ordered GaSe0.5S0.5 (space group P2/m), two-dimensional crystal, 1L; LDA; E_vac − E_CBM 4.19 eV
In2AsBi(110) surface (space group I-42d), 4.6 Å thin film; PBEsol; E_vac − E_CBM 3.64 eV
As2O3 (arsenic(III) oxide) (space group C2), two-dimensional crystal, number of layers: 2; r2SCAN+rVV10; E_vac − E_CBM 2.04 eV
YbMgGe (space group Pnma), (100) surface, 3.6 Å film; HSE06 (remark: doubtful: this k-mesh is coarse for a metal); E_vac − E_CBM 2.24 eV
K2MoO2S2 (potassium dithiomolybdate) (space group C2/c), (001)-oriented surface, 8.2 Å thin film; r2SCAN+rVV10; E_vac − E_CBM 3.43 eV
Si3C2Ge (space group Pmn21), (100) surface, 6.2 Å film; LDA; E_vac − E_CBM 4.67 eV
SiC (silicon carbide), phosphorus dopant on a silicon site (P_Si) in a sheet, with 6.25% phosphorus; HSE06; E_vac − E_CBM 2.45 eV
Na5BrI4 (space group I4/mmm), (001) surface, 15.8 Å film; r2SCAN; E_vac − E_CBM 1.77 eV